| crystal | space group | case | theory | remark | result |
|---|---|---|---|---|---|
| Rh4Zn2SnSi | P4/mmm | - | DFT (PBEsol) | - | electronic density of states near the Fermi level (within about 0.4 eV) 0.321 states/eV per atom |
| Ti5Ta3C4 | R3m | - | DFT (PBEsol) | doubtful: the average over energy may be far from the value at the Fermi level itself, and can even change the other way | electronic density of states near the Fermi level (within about 0.4 eV) 0.647 states/eV per atom |
| Cu4Zn3 | R-3 | Al incorporated on the Zn sublattice (Al_Zn), 16.7% Al doping | MGGAC | - | electronic density of states near the Fermi level (within about 0.4 eV) 0.242 states/eV per atom |
| Ta2W3Si10 | C2/m | - | r2SCAN+rVV10 | - | electronic density of states near the Fermi level (within about 0.4 eV) 0.219 states/eV per atom |
| Ba4Zn4N | I4/mmm | Rb incorporated on the Ba sublattice (Rb_Ba), 1 out of 16 | r2SCAN+SOC | - | electronic density of states near the Fermi level (within about 0.4 eV) 0.686 states/eV per atom |
| Al8SiCN4S2 | Amm2 | - | DFT (PBEsol) | - | electronic density of states near the Fermi level (within about 0.4 eV) 0.131 states/eV per atom; mixing energy relative to Al4CN2S and Al4SiN2S in the I-42m structure 27.88 meV per atom |
| Ti4MoNi | P4/mmm | neutral vacancy on the Mo sublattice (V_Mo), calculated in a cell of 24 atoms | DFT (PBEsol) | - | electronic density of states near the Fermi level (within about 0.4 eV) 1.261 states/eV per atom |
| Sc2CoAl4Ge2 | I4/mmm | In incorporated on the Ge sublattice (In_Ge), 1 out of 8 | DFT (LDA) | - | electronic density of states near the Fermi level (within about 0.4 eV) 0.323 states/eV per atom |
| MoAl5 | C2/c | Mn substituting for Al (next to 9 Al and 3 Mo), 1 in 30 | DFT (r2SCAN) | - | electronic density of states near the Fermi level (within about 0.4 eV) 0.236 states/eV per atom; spin polarisation of the electronic states near the Fermi level -11.89 %; total magnetic moment per cell 4.21 μB; maximum local spin moment 3.682 μB |
| ZrMoZn4 | F-43m | neutral vacancy on the Zn sublattice (V_Zn), calculated in a cell of 24 atoms | vdW-DF-cx | - | electronic density of states near the Fermi level (within about 0.4 eV) 0.715 states/eV per atom |
| marcasite-type RuN2 | - | - | r2SCAN+rVV10 | - | electronic density of states near the Fermi level (within about 0.4 eV) 0.421 states/eV per atom |
| Zr4AsSe2S3 | C2/m | - | optB86b-vdW | - | electronic density of states near the Fermi level (within about 0.4 eV) 0.430 states/eV per atom |